Simulation summary

formula	symmetry	case	theory	result
TaCu2Al	P4/mmm	-	PET-OMAD-S (machine-learned potential)	cell volume per atom 14 Å^3/atom
In1 N3 Sc2	I4/mmm, tetragonal	ε_biax = +1.5% in the (001) plane	HSE	calculated bandgap energy 1.7 eV